When Al1 Ga5 N3 P3 (#8) is calculated with PET-MAD-S 1.6 (machine-learned potential) (remark: without LO-TO splitting), the highest phonon wavenumber at q = 0 (without LO–TO splitting) is 639 cm⁻¹. When C8O4Te2 (Pnnm) (+3% biaxial strain in the (001) plane, other dimensions held) is calculated with r2SCAN+D3(BJ) (remark: without LO-TO splitting), the highest phonon wavenumber at q = 0 (without LO–TO splitting) is 1830 cm⁻¹. We ran TM on Ba1 Lu1 O8 P2 (#164) (at 2 gigapascals) and found that its DOS near E$_F$ (about ±0.4 eV) is 0.765 states/eV per atom. When Nb1 S2 Se4 V2 (#156) (ferromagnetic order) is calculated with HSE03 (remark: doubtful), the net magnetization is 0.28 μB/atom. We ran r2SCAN meta-GGA on Ta6TiRu (I4/mmm) and found that its DOS near E$_F$ (about ±0.2 eV) is 0.978 states/eV per atom. We ran PET-OMat-S (machine-learned potential) on Hf1 In5 Pt1 (#123) and found that its lowest Γ-point phonon frequency excluding acoustic modes (imaginary reported as negative) is 55.56 cm⁻¹. We ran DFT (PBEsol) on MnCo2Pt8 (C2/m) (-3% biaxial strain in the (100) plane, other dimensions held) and found that its net magnetization is 0.79 μB/atom. We ran DFT (PBEsol) on Mg5 S1 Se1 Te3 (#160) and found that its calculated lowest direct bandgap is 1.615 eV. We ran DFT-LDA on As4 La1 S4 Sc3 (#6) (remark: doubtful: it includes the strain energy of another functional's geometry) and found that its formation energy is -1.45 eV/atom. We ran DFT-LDA on hexagonal diamond Si (+2.25% [0001]/[1$\bar{1}$00] shear strain) (remark: doubtful: the gap is so narrow that the bands may be inverted) and found that its average electron effective mass is 0.27 m₀. Experiment gives unstrained Si (phase not stated) an electron mass of 0.19 m_e (smallest effective mass). We ran optB88-vdW on Ge1 S1 Se1 Sn1 (#11) ((001) biaxial strain, ε$_∥$ = +2%, ε$_⊥$ = 0) and found that its calculated VBM–CBM gap is 1.08 eV. We ran r2SCAN+rVV10 on F (Fmmm) (at 4 GPa) (remark: doubtful) and found that its hole effective mass (harmonic mean over directions) is 2.713 m₀. When NbWRu2Ni4Si10 (C2) (at 4.5 GPa) is calculated with DFT (PBEsol), the average volume per atom is 13.9 Å^3/atom. We ran r2SCAN+SOC on B12 Pu1 (#225) and found that its calculated VBM–CBM gap is 0.00 eV. When Fe2 Ni9 Sn1 (#123) is calculated with MACE-MPA-0 (machine-learned potential), the stiffness matrix element C44 is 114.5 GPa, the Poisson's ratio (Hill) is 0.298, the longitudinal sound speed in the polycrystalline material is 5.921 km s⁻¹, the speed of sound (shear waves, polycrystal) is 3.175 km s⁻¹ and the Debye temperature from elastic constants is 464.7 K. When NiAs-type TiTe is calculated with r2SCAN meta-GGA, the DOS near E$_F$ (about ±0.2 eV) is 0.751 states/eV per atom and the mean magnitude of the group velocity on the Fermi surface is 2.107 10⁵ m/s. When ZrMoWO8 (Cm) (at 12 GPa) is calculated with MGGAC, the average electron effective mass is 2.71 m₀. When γ-SeO$_2$ ((001) biaxial strain, ε$_∥$ = -3%, ε$_⊥$ = 0) is calculated with r2SCAN+D3(BJ), the average electron effective mass is 1.69 m₀. When HfNbZn6 (P4/mmm) is calculated with SevenNet-l3i5 (machine-learned potential), the Voigt–Reuss–Hill shear modulus is 40.39 GPa, the Hill-averaged Young's modulus is 108.8 GPa, the stiffness matrix element C11 is 151.2 GPa, the stiffness matrix element C12 is 102.1 GPa, the stiffness matrix element C13 is 102.8 GPa and the stiffness matrix element C33 is 153.0 GPa. We ran OFR2 on Sn4GeS4Se6 (P3m1) (+3.6% uniaxial strain along [0001]) (remark: doubtful: the gap is so narrow that the bands may be crossed or inverted) and found that its calculated lowest direct bandgap is 0.500 eV. We ran HSE06 hybrid DFT on NbIr2Al5 (I4/mmm) and found that its stiffness matrix element C33 is 268.0 GPa, its stiffness matrix element C44 is 105.8 GPa, its Poisson's ratio (Hill) is 0.229, its longitudinal sound speed in the polycrystalline material is 6.105 km s⁻¹, its speed of sound (shear waves, polycrystal) is 3.621 km s⁻¹ and its Debye temperature from elastic constants is 485.9 K. We ran PBEsol+D3(BJ) on Cd2InSbO6 (R3) and found that its formation energy is -1.41 eV/atom. When C$_{30}$H$_{36}$Br$_2$N$_2$O$_4$ (#2) (at 0.5 gigapascals) is calculated with r2SCAN+D3(BJ), the lowest Γ-point phonon frequency excluding acoustic modes (imaginary reported as negative) is 32.22 cm⁻¹. We ran HSE06 hybrid DFT on GaSb (Pa-3) (-1.6% biaxial strain in the (111) plane) and found that its DOS near E$_F$ (about ±0.4 eV) is 0.088 states/eV per atom. We ran DFT (PBEsol) on Ag1 Co8 (#139) and found that its net magnetization is 1.42 μB/atom. When C$_5$H$_8$F$_4$N$_2$O (#15) is calculated with TM, the calculated lowest direct bandgap is 4.479 eV. We ran r2SCAN meta-GGA on As2 Cd1 Pb1 (#40) (using the CdSnAs$_2$ cell parameters) and found that its DOS near E$_F$ (about ±0.4 eV) is 0.147 states/eV per atom. We ran r2SCAN meta-GGA on Al3 Ru4 Ta1 (#123) and found that its volumetric mass density is 9.955 g/cm3, its avg. NN distance r$_{NN}$ is 2.613 angstrom, its unit cell dimension a is 4.288 angstrom, its length of lattice vector c is 6.043 angstrom and its mean Ta-site bond distance (CN = 8) is 2.642 angstrom. When HfSn4Se7Te3 (P3m1) is calculated with LAK (remark: doubtful: it includes the strain energy of another functional's geometry), the formation energy is -0.42 eV/atom. When Bi1 P4 Sb3 Se4 (#1) is calculated with MACE-MPA-0+D3(BJ) (machine-learned potential), the Voigt–Reuss–Hill shear modulus is 12.26 GPa, the Hill-averaged Young's modulus is 30.90 GPa and the Poisson's ratio (Hill) is 0.260. When Ga1 In1 K2 Sb2 (#8) is calculated with PET-MAD-S 1.6 (machine-learned potential), the Voigt–Reuss–Hill shear modulus is 8.56 GPa, the Hill-averaged Young's modulus is 22.52 GPa, the Poisson's ratio (Hill) is 0.315, the longitudinal sound speed in the polycrystalline material is 2.792 km s⁻¹, the speed of sound (shear waves, polycrystal) is 1.451 km s⁻¹ and the Debye temperature from elastic constants is 148.6 K. We ran r2SCAN meta-GGA on Te4 V5 (#87) (at 6 gigapascals) (remark: doubtful: the run may have ended in a false, metastable or unconverged electronic or spin state) and found that its DOS near E$_F$ (about ±0.2 eV) is 0.484 states/eV per atom, its near-E$_F$ spin polarization is -29.75 % and its largest single-site spin moment (m$_{max}$) is 0.293 μB.